{"compound": "tau-MnAl", "space_group": "P4/mmm", "system": "Lu substituting for Mn, 1 in 16", "method": "GGA-PBEsol", "ΔE_sub [eV]": 1.35}
{"compound": "monoclinic BaN3Cl", "space_group": "P2_1/m", "method": "GGA-PBEsol", "formation energy from the elements [eV/atom]": -1.01}
{"compound": "rhombohedral MgSc2Hf", "space_group": "R-3m", "system": "neutral Hf monovacancy, 36-atom cell, from the pure elements", "method": "r²SCAN+rVV10", "formation energy [eV]": 2.41}
{"compound": "monoclinic BaZnP", "space_group": "C2/m", "system": "(110) surface plane, 11.7 Å film", "method": "PBEsol+D3", "remark": "doubtful: it includes the strain energy of another functional's geometry", "specific surface energy [J/m2]": 0.95}
{"compound": "monoclinic Ag2CdGeTe2S2", "space_group": "C2", "method": "mTASK", "remark": "doubtful", "hole effective mass m_h* harmonically averaged over directions [mₑ]": 0.918}
{"compound": "tetragonal Ti2Co2Cu2GaAl", "space_group": "P-4m2", "system": "neutral Ti monovacancy (site 1 of 2), 32-atom cell", "method": "r²SCAN+SOC", "electronic DOS in a window of about ±0.4 eV centered on the Fermi energy [states/eV per atom]": 0.715}
{"compound": "rhombohedral InAl3P2As2", "space_group": "R3m", "system": "(11-20) surface plane, 6.0 Å film", "method": "HSE06", "calculated band gap [eV]": 1.14}
{"compound": "tetragonal WV2O6", "space_group": "P4_2/mnm", "system": "Sn-on-W substitution, 1 in 4", "method": "HSE06", "ΔE_sub [eV]": 2.68}